| crystal | space group | system | method | remark | result | expt. |
|---|---|---|---|---|---|---|
| Gd1 O28 Si8 Y7 | P1, #1 | - | r²SCAN | - | modulus of rigidity 62 GPa; Young modulus 158 GPa | - |
| Ba2 K3 O6 Ta1 | C2/m, #12 | - | r2SCAN+rVV10 | - | computed band gap 3.44 eV | - |
| NbV7O20 | P1 | - | HSE06 | - | computed band gap 3.01 eV | - |
| CdSn27O42 | R3 | - | HSE06 | - | computed band gap with SOC 2.80 eV | - |
| ordered ThTe0.5Se0.5 | R-3m, #166 | - | r2SCAN+rVV10 | - | modulus of rigidity 27 GPa; Young modulus 73 GPa | - |
| lead iodide | Pnnm, #58 | - | derived from a search for surface states (r2SCAN+rVV10) | may differ on a face or cut of like energy | semilocal E_g(surface)/E_g(bulk) 95 % | - |
| Ge1 Pt1 Sn1 | P2_1, #4 | - | r²SCAN | - | V/N 20.8 Å^3/atom | - |
| Rh3 Si1 | I4/mcm, #140 | - | r²SCAN | - | density 10.49 g/cm^3; energy above the lowest-energy combination of other phases 45 meV per atom; cohesive energy per atom 5.76 eV per atom; DOS at the Fermi level 0.80 per eV per atom | - |
| O6 Si2 Ti1 | C2/c, #15 | - | HSE06 | - | E_f -2.99 eV per atom | - |
| boron nitride | P-62c, #190 | - | r2SCAN+D4 | - | E_f -1.40 eV per atom | BN (phase not stated): formation enthalpy = -60.1 kcal/mol (298 K, mean of calorimetric and equilibrium measurements) |
| Ba2 F2 O2 Zn1 | Cmce, #64 | - | r²SCAN | - | net magnetization 0.00 μB per atom | - |
| Ca8 Ni15 O40 Si1 | Pm, #6 | - | r2SCAN+U | - | V/N 12.8 Å^3/atom | - |
| Al2 Ir2 La3 O12 Sr1 | P1, #1 | - | r²SCAN | - | maximum atomic magnetic moment μ_max 0.23 μ_B; volume magnetization μ_0M 0.05 T; magnitude of the spin polarisation P at the Fermi energy 80 %; energetic preference for ferromagnetism over the lowest-lying alternative ordering 8 meV per magnetic atom | - |
| Ta3Te2 | I4/mmm | - | r2SCAN+rVV10 | - | bulk modulus B_0 69 GPa | - |
| alpha-calcium silicon nitride | - | - | r2SCAN+rVV10 | - | net magnetization 0.00 μB per atom | - |
| Co2 Fe1 Si3 | Cmmm, #65 | (151) facet | r²SCAN | - | work function φ 4.78 eV | - |
| Cd15 S16 Se16 Zn1 | P1, #1 | - | G0W0 with spin-orbit coupling | - | computed band gap 1.91 eV | - |
| Lu7 N16 Zr8 | R-3m, #166 | - | r²SCAN | - | density 9.18 g/cm^3; energy above the lowest-energy combination of other phases 46 meV per atom; cohesive energy per atom 6.84 eV per atom; DOS at the Fermi level 0.18 per eV per atom | - |
| In1 P2 Y1 | P3m1, #156 | (01-11) facet | r2SCAN+rVV10 | may be polar | surface energy σ 0.92 J/m² | - |
| Co2 Cr3 O12 | R-3, #148 | - | r²SCAN | - | bulk modulus B_0 43 GPa | - |
| Be1 Mg1 Se2 | I-42d, #122 | - | HSE06 | - | computed E_g^dir 3.65 eV; computed band gap with SOC 3.52 eV; density 3.72 g/cm^3; energy above the lowest-energy combination of other phases 45 meV per atom | - |
| Y7CdGa16 | P6/mmm | - | r²SCAN | - | E_f -0.63 eV per atom | - |
| garnet-type Ca3In2Si3O12 | - | - | HSE06 | - | computed E_g^dir 5.66 eV | - |
| thorium molybdate | P2_1/c, #14 | - | r²SCAN | - | E_f -2.70 eV per atom | ThMo2O8 (phase not stated): formation enthalpy = -2742.2 kJ/mol (298.15 K, solution calorimetry) |